## C2H6NI2 [P-1]
r2SCAN+rVV10 results
linear pressure coefficient of Eg: -42.3 meV/GPa
computed hydrostatic deformation potential of the gap (dE_g/dlnV): 0.55 eV
computed derivative of the smallest direct gap with respect to ln V: 0.82 eV
K: 12.9 GPa

## Sr2NiRh3Sb4 [P-4m2]
r2SCAN results
Sb 5p PDOS per atom integrated over occupied states: 3.6
mean energy of the filled antimony 5p states measured from the Fermi level: -3.61 eV

## GaSeBr [Pmn21]
r2SCAN+rVV10 shifted to the HSE06 gap results
refractive index along the a axis at 589 nm: 2.39
n (E ∥ b, λ = 589 nm): 2.32
c-axis refractive index at 589 nm: 2.38

## Sc4RhCu2Al [R-3m]
r2SCAN results
E_f: -0.53 eV atom⁻¹